First-principles data

crystal; symmetry; method; result
Ir3GaB; R-3m, No. 166; MACE-MPA-0 (machine-learned potential); bulk modulus K 212 GPa
SrCaTeO5; Cm, No. 8; LDA; calculated E_g (direct) 2.429 eV
Sc2IrRuCo4C2; I4/mmm, No. 139; PET-OMat-S (machine-learned potential); bulk modulus K 209 GPa
Mg2SnSiN4; Ama2, No. 40; PET-OMat-S (machine-learned potential); mean atomic volume 12.6 Å3/atom